Calculated properties

Compound	Space group	System	Functional	Remark	Result
the aqueous cleavage of the Si-F bond of Si(SiH3)3-F (a cluster model of silicon after a halogen's etch) by water	-	2 further explicit waters, in pure water, associative path	LC-ωPBE-D3(BJ)/SMD//B3LYP-D4	this method missed its lab check	activation free energy at 25 °C (largest rise from the reactants or any earlier minimum) 83.2 kJ/mol; per-bond log10 TST rate (rate in s⁻¹) in water alone at T = 25 °C -1.8
non-crystalline Ga-Zn oxide of metal composition Ga:Zn = 5:1	-	Ga atom (neighbours O at 1.80, 1.83, 1.88 and 1.89 Å; nearest metal Ga at 3.07 Å; 4.41 Å from the defect) at an O vacancy with one H 2.3 Å away (charge 0; as H on metal; the missing O was bonded to 3 Ga; the metals nearest to the vacant site are Ga at 1.6 Å, Ga at 1.7 Å, Ga at 1.9 Å, Zn at 3.2 Å and Ga at 3.3 Å)	r2SCAN meta-GGA	not checked against measurements; a learned potential made the glass; this method's Ga and In couplings were 30 to 70% too small in two measured radicals; the isotropic part lacks core polarization; this form is never the stable one in HSE06	isotropic hyperfine parameter for ⁶⁹Ga 213 MHz; ⁶⁹Ga hyperfine tensor principal component with the smallest absolute value 205 MHz; principal ⁶⁹Ga hyperfine coupling constant of intermediate magnitude 205 MHz; largest-magnitude principal component of the gallium-69 hyperfine interaction 229 MHz
CHf	Fm3̄m	vacancy-assisted manganese migration, replacing carbon, with a carbon-site vacancy as its partner	r2SCAN meta-GGA	-	magnetic moment of Mn in the lowest-energy state 2.85 μ_B; ΔV_rel (ground state) 12.6 Å^3; shortest Mn-Hf distance in the lowest-energy state 2.28 Å; shortest Mn-C distance in the lowest-energy state 2.45 Å
HfCp(NMe2)3 adsorbed on hydroxylated monoclinic HfO2(001), with 7.6 bridging OH per nm²	-	coverage 0.95 per nm², intact	r2SCAN+rVV10	partly dissociated, with a bond stretched by over 18%; at best metastable, as a reacted form is lower in r2SCAN+rVV10	Bader charge on the adsorbate (net, positive for electron loss) 0.08 e; adsorbate-induced shift of the vacuum level -0.33 eV
reaction SiHCl3* → SiCl3* + H* on Si-terminated PtSi(011) (axes b < a < c) precovered with 3.8 PF3 per nm²	-	in-plane cell area 1.58 nm²	harmonic transition-state theory on RPBE//rev-vdW-DF2	the layer has a lower arrangement that the search missed; may be too fast, as any rise to the separated fragments isn't counted	base-10 logarithm of the reaction probability per incident gas molecule at 300 °C, if not blocked by the layer -15.3
low-cristobalite SiO₂(101) carrying 4.9 single silanol (≡Si–OH) sites per nm²	-	etch step (*NH)Si(CH3)3 + HF(g) + H2O(g) → *NH2 + H2O(g) + SiF(CH3)3(g) (HF breaking the last Si-N back bond, with H2O as the proton's relay), simulation cell of 1.63 nm²	HSE06-D3(BJ)//r2SCAN+rVV10 with a ωB97M-V cluster correction	not checked against measurements	overall reaction energy (isolated reactants to isolated products) -0.42 eV; final-state energy relative to the separated reactants (products still adsorbed) -1.62 eV
N₆Ta₅	P6₃/mcm	diffusion of interstitial silicon	r2SCAN meta-GGA	-	Q_Bader(Si), lowest-energy state 3.04 e; magnetic moment of Si in the lowest-energy state 0 μ_B; ΔV_rel (ground state) 2.5 Å^3; shortest Si-N distance in the lowest-energy state 1.92 Å
hydroxylated α-Al₂O₃(0001) surface with 15.3 bridging OH groups per nm²	-	N atom (in C12H29N3Ta; bonded to C and Ta) of the adsorbed product of the step O-H* + Ta(NtBu)(NEt2)3 → O-Ta(NtBu)(NEt2)2* + HNEt2, coverage = 0.73/nm2	r2SCAN+rVV10	the product may have lower forms	bond length d(N-C) 1.45 Å; bond length d(N-Ta) 1.80 Å; height z (z = 0 at the top heavy atom of the adsorbate-free surface) 2.7 Å